Task: estimate the EAM (force field) result for monoclinic Ta5Mo3 (#12) (remark: without LO-TO splitting).
Answer: top zone-centre optical mode 220 1/cm

Task: estimate the rVV10 result for InGaSe3 (P21/m) (remark: without LO-TO splitting).
Answer: top zone-centre optical mode 253 1/cm

Q: What does GGA-PBEsol give for trigonal CoAl5 (#164) (remark: without LO-TO splitting)?
A: The top zone-centre optical mode is 361 1/cm.

Q: What does MACE-MPA-0 (machine-learned potential) give for tetragonal AgGa2AsSe2 (#119) (remark: without LO-TO splitting)?
A: The top zone-centre optical mode is 242 1/cm.

Q: What does GGA-PBEsol give for tetragonal Nb2Mo3 (#123) (remark: without LO-TO splitting)?
A: The top zone-centre optical mode is 263 1/cm.

Q: What does GGA-PBEsol give for monoclinic Cu2GeO3 (#9) (remark: without LO-TO splitting)?
A: The top zone-centre optical mode is 730 1/cm.

Task: estimate the GGA-PBEsol result for KInSe (Cmcm) (remark: without LO-TO splitting).
Answer: top zone-centre optical mode 187 1/cm

Q: What does r²SCAN give for PdSnS (Pca21) (remark: without LO-TO splitting)?
A: The top zone-centre optical mode is 318 1/cm.